First-principles data

Formula & Space group & Case & Theory & Remark & Result & experimental value \\
\hline
VH4O2I2 & C2/m & - & MS-B86bl & - & energy of formation -0.83 eV/atom & - \\
AgBiPd$_6$ & P4/mmm & - & WC & - & density of states within about 0.4 eV of the Fermi level 0.782 states/eV per atom & - \\
TaW2Mo2 & R-3m & - & DFT (PBEsol) & without LO-TO splitting & top optical phonon 236 cm-1 & - \\
Fe$_4$NiPd$_3$ & C2/m & (010) slab, slab thickness = 4.1 Å & r2SCAN meta-GGA & - & mean distance to the nearest neighbour 2.460 Å; distance between the film's outermost nuclei 2.883 Å; shortest distance between two atoms 2.369 Å & - \\
C$_2$GaNiV$_4$ & P$\bar{6}$m2 & tin dopant on a gallium site ($\mathrm{Sn_{Ga}}$), 1 in every 4 substituted & PET-OMAD-S (machine-learned potential) & - & substitution energy 0.71 eV & - \\
CoGe$_2$Zr$_2$ & C2/m & (010) slab, slab thickness = 7.9 Å & HSE12s & doubtful: it includes the strain energy of another functional's geometry & surface energy 2.34 J/m2 & - \\
BiIn & I4/m & neutral bismuth vacancy defect (VBi), 24-site supercell & DFT (PBEsol) & - & density of states within about 0.4 eV of the Fermi level 0.540 states/eV per atom & - \\
LiIrBi2O6 & R3 & neutral O interstitial, 30-atom cell, from the pure elements & HSE06 hybrid DFT & doubtful: it includes the strain energy of another functional's geometry & defect formation energy 1.67 eV & - \\
Fr$_2$Te$_3$ & Cmc2$_1$ & (110) slab, slab thickness = 20.8 Å & HSE12 & doubtful: it includes the strain energy of another functional's geometry & surface energy 0.10 J/m2 & - \\
Ni2AuCu8 & C2/m & - & DFT (PBEsol) & without LO-TO splitting & top optical phonon 252 cm-1 & - \\
ScAuIn & - & (11-20) film, about 9 Å thick, with Ga for the outermost In & HSE06 hybrid DFT & - & density of states within about 0.2 eV of the Fermi level 0.666 states/eV per atom & - \\
zinc-blende AlAs & - & (110) slab, slab thickness = 8.0 Å & SCAN & - & electron affinity 4.16 eV & AlAs (F-43m): electron affinity = 3.5 eV (300 K) \\